{"compound": "5 Ru atoms clustered on an α-cristobalite SiO2(101) surface having 4.9 single surface hydroxyls (one OH per Si) per nm²", "system": "most stable configuration found, no reaction with the surface", "method": "DFT (PBEsol)", "remark": "the same calculation in r2SCAN+rVV10 missed its lab check; may include a change of the surface itself; rests on an intact structure that is metastable against reacting with the surface", "Eb/n relative to isolated adatoms (positive = attractive) [eV]": 3.11, "energy to remove one atom from the cluster as an isolated adatom [eV]": 4.40, "per-atom energy with the bulk metal as zero [eV]": 3.41, "binding energy per atom relative to free atoms (positive = bound) [eV]": 4.35, "splitting energy into 3-atom + 2-atom adsorbed clusters [eV]": 5.89}
{"compound": "amorphous Al2O3 with 7.2 OH per nm²", "system": "reaction Mo(cht)(CO)3 → Mo(cht)(CO)2* + CO (Mo(cht)(CO)3 = tricarbonyl(cycloheptatriene)molybdenum) at a full inhibitor layer of bis(dimethylamino)dimethylsilane (bound by SiMe2(NMe2)2 + H* → SiC4H12N* + C2H7N; 1.8 per nm²), less one molecule per cell,, 1.11 nm² cell, gas at 10 Pa", "method": "transition-state theory on optB88-vdW//r²SCAN+rVV10", "remark": "not checked against measurements; one patch of a glass that a learned potential made; the slab has a lower form; with estimated vibrations", "lg(r_net / s⁻¹) per site, competing pathways excluded, T = 150 °C": -5.4, "lg(r_net / s⁻¹) per site, competing pathways excluded, T = 250 °C": -4.7, "lg(r_net / s⁻¹) per site, competing pathways excluded, T = 350 °C": -4.3}
{"compound": "rutile TiO2 with 2 Lu for Ti and 1 O vacancy in 8 formula units", "system": "lowest arrangement found, stress-free, space group Imm2, the ideal rutile cell's axes a ≤ b, single domain at 0 K and fixed strain", "method": "DFT-LDA", "remark": "the same calculation in r2SCAN+rVV10 missed its lab check; undoped rutile TiO2 comes out much too soft", "smallest principal component of the static permittivity tensor": 15.1, "intermediate principal static dielectric constant": 36.2, "static relative permittivity εr (maximum principal value)": 45.0}
{"compound": "GaN (gallium mononitride)", "system": "complex of an oxygen-for-nitrogen substitution and a missing gallium atom, charge +1, spin 3/2, about Cs symmetry, nucleus: Ga with 4 N at 1.93 to 1.94 Å, 1.93 Å from the atom with the most spin, mean of 2 alike, the higher in isotropic coupling's size of 2 such", "method": "hybrid DFT (HSE06)", "remark": "a state with opposed spins is lower; the ground state is unsure; the isotropic part lacks core polarization", "isotropic hf interaction constant a of ⁶⁹Ga [MHz]": -35.5, "axial hyperfine coupling constant b of ⁶⁹Ga (with A∥ = a + 2b) [MHz]": -0.36}
{"compound": "AlN (aluminium nitride)", "space_group": "P6_3mc", "system": "inversion boundary (IDB* model) with (10-10) boundary plane, compressed by 3% perpendicular to the plane, with the work term for that constant stress included, periodic images 28 Å apart", "method": "DFT (r2SCAN)", "remark": "not checked against measurements", "calculated band gap reduction [eV]": 0.100, "ΔEv relative to the perfect crystal [eV]": 0.086, "E_CBM − E_CBM(perfect crystal) [eV]": -0.015}
{"compound": "Ge–O bond cleavage in GeH2(SiH3)-OH (a cluster model of SiGe) by HF2⁻ in aqueous solution", "system": "3 additional explicit water molecules, 1 M etchant, associative mechanism", "method": "ωB97M-V/SMD//B3LYP-D4", "remark": "this method missed its lab check", "electronic complexation energy (reactant complex minus separated reactants) [kJ mol⁻¹]": -38.3, "electronic energy of formation of the first intermediate (adduct) from the isolated reactants [kJ mol⁻¹]": -19.9, "electronic energy of TS2 (2 H transfers) relative to the separated reactants [kJ mol⁻¹]": -2.4, "Eel(INT2, adduct) − Eel(separated reactants) [kJ mol⁻¹]": -43.5, "electronic energy of the post-reaction complex with respect to the separated reactants [kJ mol⁻¹]": -55.2}
{"compound": "a-HfO2, initial OH density 6.7 nm⁻², OH → F exchange 3.3 nm⁻²", "system": "surface unit cell of 1.20 nm²", "method": "HSE06//r²SCAN+rVV10", "remark": "a rebuilt layer, which a real surface needn't reach; one patch of a glass that a learned potential made", "vacuum-referenced VBM of the slab's upper half [eV]": -7.60, "E_LUMO − E_vac for the upper half of the slab [eV]": -1.97}
{"compound": "w-AlN:La with La at 8.33% of cation sites", "system": "(0001) film, εxx = εyy = -1%, single SQS cell (Al44La4N48)", "method": "DFT (PBEsol)", "remark": "the same calculation in r2SCAN+rVV10 missed its lab check", "kt² [%]": 5.5}